Within HISS, C on Si's site in β-Si3N4 in P63/m (net spin 1 μB at charge -3 and 0 μB at charge -4) (remark: one charge is never the lowest (negative U); it has rearranged away from the named sites; the same atoms are lower as another defect; an unsure charge correction; this method missed its lab check) is found to have a transition level above valence band (-3/-4) of 5.95 eV and a transition level below conduction band (-3/-4) of 0.67 eV. The etch step *NH2 + *NH → *N + NH3(g) (NH3 forming from NH2 and a neighbouring NH; once the site has reacted with 3 HBr) on bare β-Mo2N(001) (1.44 nm² cell) was studied in rev-vdW-DF2//r2SCAN+rVV10 (remark: not checked against measurements; its electronic state is in doubt; other bonds change too; r2SCAN+rVV10's magnetism here may be an artefact; the surface is metastable, as it has a lower form), where its desorption energy of the gaseous product equals 1.05 eV. Within r2SCAN on r2SCAN+rVV10 geometries, a surface O atom (bonded to O and 3 La; 1.4 Å below the adsorbate-free surface's top heavy atom) beside reacted F2 (split into 2 × F (on La)) on bare hexagonal La2O3(0001) (coverage 0.83 per nm²) (remark: other products may be lower; a little less sure, as it converged slowly) is found to have a Bader charge of O (with the core hole, counting its charge) of -0.46 e. A Ga atom (neighbours O at 1.84, 1.84 and 1.87 Å; H at 1.62 Å; nearest metal Ga at 3.01 Å; 1.62 Å from the defect) at an O vacancy holding one H (charge 0; as H on metal; the missing O was bonded to 1 In, 1 Ga and 2 Zn; nearest metals Ga at 2.0 Å, In at 2.1 Å, Zn at 2.1 Å, Ga at 2.9 Å and Zn at 3.3 Å) in amorphous InGaZnO4 (cooled at 3 K/ps) was studied in HSE06 on r2SCAN geometries (remark: a learned potential made the glass; this form is never the stable one in HSE06), where its net s spin on the atom (in its PAW sphere) equals 0.007 electrons, its net p spin on the atom (in its PAW sphere) equals 0.008 electrons and its net d spin on the atom (in its PAW sphere) equals 0.001 electrons. Within rev-vdW-DF2, the Al adatom on free-standing monolayer GeS (puckered) (remark: the same atoms are lower as another defect; not checked against measurements) is found to have a formation energy when neutral (from fcc Al) of 1.52 eV. An Au interstitial in B-Nb2O5 in #15 was studied in hybrid DFT (HSE06) (remark: a lower state may be missing; spin-orbit coupling matters here, and is left out; less sure for a partly filled d or f shell; the host's gap is unsure; this method missed its lab check), where its transition level above valence band (+3/+1) equals 1.84 eV and its transition level below conduction band (+3/+1) equals 2.24 eV. Within hybrid DFT (HSE06), a defect pair of C replacing N and a B-site vacancy in zinc-blende BN (charge 0, spin 1, about C3v symmetry, nucleus: N with 3 B at 1.53 Å, with the most spin, mean of 3 alike) is found to have a principal ¹⁴N hyperfine value (smallest in size) of 10.2 MHz, a principal ¹⁴N hyperfine value (middle in size) of 10.5 MHz, a principal ¹⁴N hyperfine value (largest in size) of 55.6 MHz and a core-polarization part of the isotropic ¹⁴N hyperfine coupling of -15.1 MHz. Within RPBE, P diffusion along the Σ3 (112)[1-10] symmetric tilt grain boundary in fcc Rh (remark: the same calculation in r2SCAN missed its lab check) is found to have an activation energy including any defect formation (along [1-10]) of 1.10 eV, an activation energy including any defect formation (along [11-1]) of 2.42 eV, an activation energy in the easiest direction minus the bulk's of -0.80 eV and an activation energy in the easiest direction minus the bulk's, plus the segregation energy of -2.20 eV. Within hybrid DFT (HSE06), Zr on Al's site in wurtzite AlN in P63mc (charge -1, spin 1, about C3v symmetry, nucleus: N with 3 Al at 1.83 to 1.86 Å and 1 Zr at 2.14 Å, 2.14 Å from the atom with the most spin, mean of 3 alike) is found to have an isotropic ¹⁴N hyperfine coupling a of -0.66 MHz, an axial ¹⁴N hyperfine coupling b (A∥ = a + 2b) of 1.04 MHz, a quadrupole coupling eQVzz/h of ¹⁴N of -0.80 MHz, a field-gradient asymmetry η of 0.33, a net spin on the atom (in its Voronoi cell) of 0.077 electrons and a net p spin on the atom (in its PAW sphere) of 0.010 electrons. A defect pair of Si replacing Hf and Ta replacing Hf in HfZrO4 in #7 (polar orthorhombic phase, Hf and Zr in alternate (001) planes, charge -1, atom: Ta with 7 O at 1.93 to 2.19 Å, part of the defect) was studied in r2SCAN ΔSCF (remark: such values missed their lab check, which had only other elements; the frozen core may make Ta's shifts 10 to 20% too large), where its initial-state part of the Ta 4f shift (relative to Ta on Hf's site at charge +1) equals -0.87 eV. A surface Si atom (bonded to O and 2 N, and to C of the adsorbate; 2.0 Å below the adsorbate-free surface's top heavy atom) beside reacted CF2 (inserted into a surface Si-N bond) on amorphous Si2N2O with 1.7 NH2, 3.4 OH and 3.4 NH per nm² (coverage 0.85 per nm²) was studied in PBEsol ΔSCF on r2SCAN+rVV10 geometries (remark: its lab check passed, but had no case like this; one small patch, and a learned potential made the glass; the surface is metastable, as it has a lower form; other products may be lower), where its core-level Si 2p3/2 binding energy (from the vacuum level of the adsorbate-free surface, calibrated to one measured line) equals 106.47 eV and its core-level Si 2p3/2 binding-energy shift (relative to the substrate's own line) equals 0.01 eV. A Co atom (in C11H10Co2O5; bonded to 5 C and Co) of the adsorbed product of the step CCTBA → CO* + C11H10Co2O5* (CCTBA dissociates at its Co-C bond) on adsorbate-free Ir(111) (adsorbate coverage of 0.98 per nm²) was studied in r2SCAN+rVV10 (remark: the product may have lower forms), where its shortest bond length Co-C equals 1.75 Å, its longest bond length Co-C equals 1.99 Å, its bond length Co-Co equals 2.49 Å and its height above the adsorbate-free surface's top heavy atom equals 4.4 Å. boron and gadolinium co-doped zinc blende AlN, 16.7 at.% B and 16.7 at.% Gd on the cation sublattice (no applied stress, one SQS realization with cell contents Al32B8Gd8N48) was studied in r2SCAN+rVV10 (remark: the same calculation in HSE06 missed its lab check; 4f levels left out), where its theoretical band gap (counting any defect levels) equals 2.24 eV. the gas-phase oxidative addition of SiH2Cl2 to Rh(Me-amd)(CO)2 to give RhH(Me-amd)(SiHCl2)(CO)2 (Me-amd: N,N'-dimethylacetamidinate) was studied in transition-state theory with Eckart tunneling on PBE0-D3(BJ)//ωB97X-D3(BJ) (remark: the same calculation in ωB97M-V missed its lab check on rates; may be far slower at low pressure), where its log10 of the rate constant in cm³ molecule⁻¹ s⁻¹ (100 °C, high-pressure limit) equals -19.7, its log10 of the rate constant in cm³ molecule⁻¹ s⁻¹ (200 °C, high-pressure limit) equals -18.8, its log10 of the rate constant in cm³ molecule⁻¹ s⁻¹ (300 °C, high-pressure limit) equals -18.2 and its log10 of the rate constant in cm³ molecule⁻¹ s⁻¹ (400 °C, high-pressure limit) equals -17.8. Within DFT (r2SCAN), interstitial H next to interstitial H in 3C-SiC in F-43m (3C polytype, charge 0, Cs symmetry) is found to have a bond length H-C (at the defect) of 1.080 Å, a bond length H-Si (the shortest at the defect) of 1.470 Å and a net spin moment of 0 μB. A Zn atom (bonded to 4 O; 3.01 Å from the defect) at two interstitial H from a split H2 (charge 0; as one H on metal and a hydroxyl; the metals nearest to either H are Zn at 1.7 Å, Zn at 1.8 Å, Zn at 2.2 Å, In at 2.6 Å and In at 2.8 Å) in a-InGaZnO (In:Ga:Zn = 2:1:3) was studied in LAK on r2SCAN geometries (remark: such values missed their lab check; a learned potential made the glass; the sign means little, as η is near 1), where its quadrupole coupling C_Q of ⁶⁷Zn equals -18.1 MHz.